DFT results

formula	space group	system	method	result
Au2ZnSnTe4	I-4	on the lattice of Au2ZnGeTe4	r2SCAN meta-GGA	⟨dNN⟩ 2.647 angstrom; mean distance d_avg of the 4 nearest atoms from the Sn site 2.772 angstrom
rhombohedral BiLuO₃	R3̄	lattice parameters set to LaBiO₃ values	r2SCAN meta-GGA	⟨dNN⟩ 2.192 angstrom; mean distance d_avg of the 6 nearest atoms from the Lu site 2.316 angstrom
orthorhombic Ba₃CaTe₄	Cmmm	+2% (001) biaxial strain, out-of-plane dimension fixed	r2SCAN meta-GGA	⟨dNN⟩ 3.441 angstrom; minimum distance from Ca to its nearest neighbors 3.373 angstrom; first-shell Ca bond distance (max.) 3.412 angstrom
tetragonal BiCu₂LaO₂Se₂	P4mm	+1.5% (100) biaxial strain, out-of-plane dimension fixed	HSE06 hybrid DFT	⟨dNN⟩ 2.424 angstrom; minimum distance from O to its nearest neighbors 2.304 angstrom; first-shell O bond distance (max.) 2.413 angstrom
Ti6Ga2C	P4/mmm	+2% uniaxial strain along [001], other dimensions held	r2SCAN meta-GGA	⟨dNN⟩ 2.433 angstrom; minimum distance from C to its nearest neighbors 2.064 angstrom; first-shell C bond distance (max.) 2.134 angstrom
CdI2-type hafnium(IV) sulfide	-	+1.5% (0001) biaxial strain, out-of-plane dimension fixed	r²SCAN+D3(BJ)	⟨dNN⟩ 2.547 angstrom; minimum distance from S to its nearest neighbors 2.547 angstrom; first-shell S bond distance (max.) 2.547 angstrom
Cs4BeAs2	R-3m	on the lattice of Cs4BeP2	r2SCAN meta-GGA	⟨dNN⟩ 2.928 angstrom; average As-site bond length (first coordination sphere) 2.056 angstrom
trigonal N₃Ti₂Y	P3̄m1	lattice parameters set to YHf₂N₃ values	r2SCAN meta-GGA	⟨dNN⟩ 2.286 angstrom; mean distance d_avg of the 6 nearest atoms from the Ti site 2.255 angstrom
trigonal AsGa₄P₂Sb	P3m1	lattice parameters set to Al₄P₂AsSb values	r2SCAN meta-GGA	⟨dNN⟩ 2.429 angstrom; mean distance d_avg of the 4 nearest atoms from the Ga site 2.472 angstrom
InGaPSb	P3m1	+6.75% shear strain between [0001] and [1-100]	HSE06 hybrid DFT	⟨dNN⟩ 2.488 angstrom; minimum distance from In to its nearest neighbors 2.577 angstrom; first-shell In bond distance (max.) 2.836 angstrom
2H-tantalum(IV) selenide	P6₃/mmc	+2.25% shear deformation between [11̄00] and [0001]	r²SCAN+D3(BJ)	⟨dNN⟩ 2.589 angstrom; minimum distance from Se to its nearest neighbors 2.589 angstrom; first-shell Se bond distance (max.) 2.594 angstrom
tetragonal AuIrTi₄	P4/mmm	lattice parameters set to Ti₄IrCu values	r2SCAN meta-GGA	⟨dNN⟩ 2.698 angstrom; mean distance d_avg of the 12 nearest atoms from the Au site 2.858 angstrom
rhombohedral AlCZr₂	R3m	lattice parameters set to Ti₂AlC values	r2SCAN meta-GGA	⟨dNN⟩ 2.328 angstrom; mean distance d_avg of the 3 nearest atoms from the Zr site 2.176 angstrom
trigonal BGa₃N₂P₂	P3m1	lattice parameters set to Al₃BN₂P₂ values	r2SCAN meta-GGA	⟨dNN⟩ 1.902 angstrom; average Ga-site bond length (first coordination sphere) 1.988 angstrom
rhombohedral N₂O₂Pt	R3̄m	+4.5% (0001) biaxial strain, out-of-plane dimension fixed	HSE06+D3	⟨dNN⟩ 1.676 angstrom; minimum distance from Pt to its nearest neighbors 2.059 angstrom; first-shell Pt bond distance (max.) 2.059 angstrom
orthorhombic Al₂CuMo	Pmmm	lattice parameters set to MoPt₂Cu values	r2SCAN meta-GGA	⟨dNN⟩ 2.700 angstrom; mean distance d_avg of the 12 nearest atoms from the Al site 2.729 angstrom
Ti2C	Pnnm	on the lattice of Sc2C	DFT (PBEsol)	⟨dNN⟩ 2.228 angstrom; mean distance d_avg of the 3 nearest atoms from the Ti site 2.276 angstrom
rhombohedral AlBN₂	R3m	+2.25% shear deformation between [11̄00] and [0001]	r2SCAN meta-GGA	⟨dNN⟩ 1.650 angstrom; minimum distance from N to its nearest neighbors 1.519 angstrom; first-shell N bond distance (max.) 1.875 angstrom
monoclinic AgAlCu₂	P2/m	lattice parameters set to NiAgCu₂ values	r2SCAN meta-GGA	⟨dNN⟩ 2.600 angstrom; mean distance d_avg of the 12 nearest atoms from the Al site 2.616 angstrom
orthorhombic AlV₂	Cmcm	+3% (010) biaxial strain, out-of-plane dimension fixed	r2SCAN meta-GGA	⟨dNN⟩ 2.601 angstrom; minimum distance from V to its nearest neighbors 2.582 angstrom; first-shell V bond distance (max.) 3.177 angstrom
rhombohedral C₇Si₄Ti₃	R3m	+2% (101̄0) biaxial strain, out-of-plane dimension fixed	r2SCAN meta-GGA	⟨dNN⟩ 1.949 angstrom; minimum distance from Ti to its nearest neighbors 1.996 angstrom; first-shell Ti bond distance (max.) 2.128 angstrom
rhombohedral Al₂Bi₃Ga₂P	R3m	lattice parameters set to Ga₂Al₂PSb₃ values	r2SCAN meta-GGA	⟨dNN⟩ 2.544 angstrom; mean distance d_avg of the 4 nearest atoms from the Bi site 2.645 angstrom
tetragonal PPdSr	I4₁md	-1.5% [100] uniaxial strain, lateral dimensions fixed	r2SCAN meta-GGA	⟨dNN⟩ 2.666 angstrom; minimum distance from Sr to its nearest neighbors 3.173 angstrom; first-shell Sr bond distance (max.) 3.221 angstrom
MgScCu4	F-43m	+2% uniaxial strain along [111], other dimensions held	r2SCAN meta-GGA	⟨dNN⟩ 2.618 angstrom; minimum distance from Cu to its nearest neighbors 2.467 angstrom; first-shell Cu bond distance (max.) 2.520 angstrom